Calculated properties

MACE-MPA-0 (machine-learned potential) run on Ti2PtNiGe2 (R3m) finished: bulk elastic modulus = 149 GPa